Simulation summary

near-interface oxygen vacancy in a-SiO₂/a-InGaZnO₄, structural model 2, depth in a-InGaZnO₄ = 3.2 Å, relative to interface 1 by hybrid DFT (HSE06) (remark: one site in one model; one charge is only metastable; the glass itself may hold the carrier; the defect moves or rebonds away from this site; a lower state of another sort isn't counted; an unsure charge correction; a lower structure may be missing; this method missed its lab check) => thermodynamic charge-state transition energy (+2/0) measured from the valence band top of amorphous InGaZnO₄ 2.84 eV